LAK ΔSCF on r2SCAN geometries run on reduced-density amorphous InGaZnO4 (ρ = 5.24 g cm⁻³), quenched structure 3, no defects (remark: such values missed their lab check; a learned potential made the glass) finished: change in the mean binding-energy difference O 1s less In 3d (relative to crystalline In2O3) = 0.26 eV, change in the mean binding-energy difference O 1s less Ga 2p (relative to crystalline β-Ga2O3) = -0.17 eV, change in the mean binding-energy difference O 1s less Zn 2p (relative to crystalline ZnO) = -0.18 eV
LAK ΔSCF on r2SCAN geometries run on amorphous InGaZnO_x (In/Ga/Zn molar ratio 3/1/2), quenched structure 2, no defects (remark: such values missed their lab check; a learned potential made the glass) finished: change in the mean binding-energy difference O 1s less In 3d (relative to crystalline In2O3) = -0.02 eV, change in the mean binding-energy difference O 1s less Ga 2p (relative to crystalline β-Ga2O3) = -0.47 eV, change in the mean binding-energy difference O 1s less Zn 2p (relative to crystalline ZnO) = -0.32 eV
HSE06 ΔSCF on r2SCAN geometries run on amorphous In2O3, defect-free, quenched sample 1 (remark: such values missed their lab check; a learned potential made the glass) finished: change in the mean binding-energy difference O 1s less In 3d (relative to crystalline In2O3) = -0.13 eV
LAK ΔSCF on r2SCAN geometries run on amorphous InGaZnO_x (In/Ga/Zn molar ratio 5/1/3), quenched structure 2, no defects (remark: such values missed their lab check; a learned potential made the glass) finished: change in the mean binding-energy difference O 1s less In 3d (relative to crystalline In2O3) = 0.02 eV, change in the mean binding-energy difference O 1s less Ga 2p (relative to crystalline β-Ga2O3) = -0.39 eV, change in the mean binding-energy difference O 1s less Zn 2p (relative to crystalline ZnO) = -0.58 eV
r2SCAN ΔSCF run on amorphous InGaZnO_x (In/Ga/Zn molar ratio 10/1/1), quenched structure 2, no defects (remark: such values missed their lab check; a learned potential made the glass) finished: change in the mean binding-energy difference O 1s less In 3d (relative to crystalline In2O3) = -0.14 eV, change in the mean binding-energy difference O 1s less Ga 2p (relative to crystalline β-Ga2O3) = -0.54 eV, change in the mean binding-energy difference O 1s less Zn 2p (relative to crystalline ZnO) = -0.63 eV
HSE06 ΔSCF on r2SCAN geometries run on amorphous In-Ga-Zn oxide (In:Ga:Zn = 1:3:2), defect-free, quenched sample 2 (remark: such values missed their lab check; a learned potential made the glass) finished: change in the mean binding-energy difference O 1s less In 3d (relative to crystalline In2O3) = 0.27 eV, change in the mean binding-energy difference O 1s less Ga 2p (relative to crystalline β-Ga2O3) = -0.18 eV, change in the mean binding-energy difference O 1s less Zn 2p (relative to crystalline ZnO) = -0.25 eV
LAK ΔSCF on r2SCAN geometries run on amorphous InGaZnO_x (In/Ga/Zn molar ratio 2/1/1), quenched structure 5, no defects (remark: such values missed their lab check; a learned potential made the glass) finished: change in the mean binding-energy difference O 1s less In 3d (relative to crystalline In2O3) = 0.05 eV, change in the mean binding-energy difference O 1s less Ga 2p (relative to crystalline β-Ga2O3) = -0.24 eV, change in the mean binding-energy difference O 1s less Zn 2p (relative to crystalline ZnO) = -0.21 eV
HSE06 ΔSCF on r2SCAN geometries run on amorphous InGaZnO_x (In/Ga/Zn molar ratio 1/1/2), quenched structure 3, no defects (remark: such values missed their lab check; a learned potential made the glass) finished: change in the mean binding-energy difference O 1s less In 3d (relative to crystalline In2O3) = 0.09 eV, change in the mean binding-energy difference O 1s less Ga 2p (relative to crystalline β-Ga2O3) = -0.29 eV, change in the mean binding-energy difference O 1s less Zn 2p (relative to crystalline ZnO) = -0.34 eV